Simulation summary

Calculations on the (100) surface of La5GaSe4 (space group I4/m) (9.6 Å film) with HISS yield a DOS near E_F (about ±0.2 eV) of 0.389 states/eV per atom. With r2SCAN+SOC, we obtain for a (100)-oriented HfV2P surface (space group Cmcm, orthorhombic) (t_film = 8.3 Å) a DOS near E_F (about ±0.2 eV) of 0.741 states/eV per atom. With DFT-HSE06, we obtain for a (110)-oriented MgNbCo2 surface (space group P4/mmm, tetragonal) (t_film = 4.3 Å) a DOS near E_F (about ±0.2 eV) of 0.560 states/eV per atom, a degree of spin polarisation around E_F of -14.16 % and a maximum atom-resolved spin moment of 1.574 μB. Calculations on a (001) film of LaCoGe2 (approximately 8 Å thick) with DFT (LDA) yield a DOS near E_F (about ±0.2 eV) of 0.864 states/eV per atom. With DFT-r2SCAN, we obtain for a (11-20)-oriented chromium aluminum carbide surface (space group R-3m, rhombohedral) (t_film = 4.2 Å) a DOS near E_F (about ±0.2 eV) of 0.553 states/eV per atom, a degree of spin polarisation around E_F of 34.48 % and a maximum atom-resolved spin moment of 2.657 μB. With DFT-r2SCAN, we obtain for the (11-20) surface of Hf2AsP (space group R3m) (7.3 Å film) a DOS near E_F (about ±0.2 eV) of 0.420 states/eV per atom. With DFT-PBEsol, we obtain for ThFe2Ge2 (space group I4/mmm, tetragonal) a DOS near E_F (about ±0.2 eV) of 0.689 states/eV per atom. With DFT-PBEsol, we obtain for a (0001)-oriented Ga3Bi surface (space group P6_3/mmc, hexagonal) (t_film = 6.9 Å) (remark: doubtful) a DOS near E_F (about ±0.2 eV) of 0.527 states/eV per atom. Calculations on a (10-10)-oriented Ti6In2O surface (space group P-3m1, trigonal) (t_film = 20.3 Å) with DFT-HSE06 yield a DOS near E_F (about ±0.2 eV) of 0.595 states/eV per atom. Calculations on TaNiCu (space group P-6m2, hexagonal) with DFT-PBEsol yield a DOS near E_F (about ±0.2 eV) of 0.675 states/eV per atom, an average Fermi velocity of 4.550 10⁵ m/s, a Hill-averaged shear modulus G_H of 79.62 GPa, an E_VRH of 212.6 GPa, a C11 of 347.7 GPa and a C12 of 181.0 GPa. With DFT-PBEsol, we obtain for a (110)-oriented BaGa2Ge2 surface (space group Cmcm, orthorhombic) (t_film = 12.2 Å) a DOS near E_F (about ±0.2 eV) of 0.279 states/eV per atom. Calculations on a (001)-oriented NbCo surface (space group Pnma, orthorhombic) (t_film = 5.0 Å) with DFT (LDA) yield a DOS near E_F (about ±0.2 eV) of 0.958 states/eV per atom. With DFT-r2SCAN, we obtain for a (111) film of Ag3ZnIn8 (roughly 11 Å in thickness, outermost In sites occupied by Al) (remark: doubtful) a DOS near E_F (about ±0.2 eV) of 0.336 states/eV per atom. Calculations on the (010) surface of WMo2Ge4Si2 (space group Fmm2) (12.1 Å film) with DFT-r2SCAN yield a DOS near E_F (about ±0.2 eV) of 0.438 states/eV per atom. With HISS, we obtain for Mo4InGeC2 (space group P-6m2) a DOS near E_F (about ±0.2 eV) of 0.433 states/eV per atom. With BEEF-vdW, we obtain for a (11-20)-oriented O3-sodium titanium disulfide surface (space group R-3m, rhombohedral) (t_film = 13.9 Å) a DOS near E_F (about ±0.2 eV) of 0.523 states/eV per atom.